Simulation summary

LAK on r2SCAN geometries predicts that an In atom (bonded to 6 O; 3.62 Å from the defect) at an O vacancy holding one H (charge -1; as H on metal; the missing O was bonded to 2 In, 1 Ga and 1 Zn; nearest metals Ga at 1.9 Å, Zn at 2.1 Å, In at 2.2 Å, In at 2.4 Å and In at 3.6 Å) in amorphous In-Ga-Zn oxide (In:Ga:Zn = 3:2:1) (remark: such values missed their lab check, which had only other elements; a learned potential made the glass; it may ionize in a larger cell; metals trap two of the electrons, and in HSE06 such forms are almost never as stable as charge +1) has a ¹¹⁵In NMR quadrupolar coupling parameter C_Q of 262 MHz.

DFT-r2SCAN gives an In atom (bonded to 5 O; 2.33 Å from the defect) at an O vacancy (charge +2; the missing O was bonded to 2 In and 1 Zn; nearest metals Zn at 2.3 Å, In at 2.3 Å, In at 2.8 Å, In at 3.1 Å and In at 3.2 Å) in a-InGaZnO (In:Ga:Zn = 2:1:3) (remark: such values missed their lab check, which had only other elements; a learned potential made the glass; the sign means little, as η is near 1) a ¹¹⁵In NMR quadrupolar coupling parameter C_Q of -196 MHz and a η (EFG) of 0.95.

DFT-r2SCAN predicts that an In atom (bonded to 5 O; 3.78 Å from the defect) at interstitial H (charge -1; as H on metal; nearest metals In at 1.7 Å, Ga at 2.7 Å, In at 2.8 Å, Ga at 2.8 Å and Ga at 3.4 Å) in In-Ga-O in the amorphous phase (In:Ga at. ratio 1:1) (remark: such values missed their lab check, which had only other elements; a learned potential made the glass; usually not the lowest form at this charge) has a ¹¹⁵In NMR quadrupolar coupling parameter C_Q of 143 MHz and a η (EFG) of 0.65.

LAK on r2SCAN geometries gives an In atom (bonded to 6 O; 2.73 Å from the defect) at interstitial H (charge -1; as a hydroxyl; nearest metals In at 2.5 Å, In at 2.6 Å, In at 2.7 Å, Ga at 2.8 Å and Ga at 3.1 Å) in In-Ga-O in the amorphous phase (In:Ga at. ratio 2:1) (remark: such values missed their lab check, which had only other elements; a learned potential made the glass; metals trap two of the electrons, and in HSE06 such forms are almost never as stable as charge +1; includes a lasting rearrangement of the glass) a ¹¹⁵In NMR quadrupolar coupling parameter C_Q of 199 MHz.

LAK on r2SCAN geometries predicts that an In atom (neighbours O at 2.08, 2.09 and 2.16 Å; H at 1.73 Å; nearest metal In at 3.35 Å; 1.73 Å from the defect) at an O vacancy holding one H (charge +1; as H on metal; the missing O was bonded to 4 In; nearest metals In at 2.0 Å, In at 2.5 Å, In at 2.6 Å, In at 3.4 Å and In at 4.2 Å) in a-InGaZnO (In:Ga:Zn = 10:1:1) (remark: such values missed their lab check, which had only other elements; a learned potential made the glass) has a ¹¹⁵In NMR quadrupolar coupling parameter C_Q of -394 MHz and a η (EFG) of 0.66.

HSE06 on r2SCAN geometries predicts that an In atom (bonded to 5 O at 2.03 to 2.34 Å) in In2O3 in the amorphous phase (defect-free, melt-quenched sample 5) (remark: such values missed their lab check, which had only other elements; a learned potential made the glass) has a ¹¹⁵In NMR quadrupolar coupling parameter C_Q of -276 MHz.

LAK on r2SCAN geometries predicts that an In atom (bonded to 6 O; 3.36 Å from the defect) at interstitial H (charge +1; as a hydroxyl; nearest metals Zn at 2.5 Å, In at 2.6 Å, Zn at 2.6 Å, Zn at 2.6 Å and In at 3.0 Å) in In-Zn-O in the amorphous phase (In:Zn at. ratio 1:2) (remark: such values missed their lab check, which had only other elements; a learned potential made the glass; includes a lasting rearrangement of the glass; the sign means little, as η is near 1) has a ¹¹⁵In NMR quadrupolar coupling parameter C_Q of -111 MHz.

DFT-r2SCAN gives an In atom (bonded to 6 O at 2.10 to 2.64 Å) in In-Zn-O in the amorphous phase (In:Zn at. ratio 2:1) (defect-free, melt-quenched sample 4) (remark: such values missed their lab check, which had only other elements; a learned potential made the glass) a ¹¹⁵In NMR quadrupolar coupling parameter C_Q of 136 MHz and a η (EFG) of 0.88.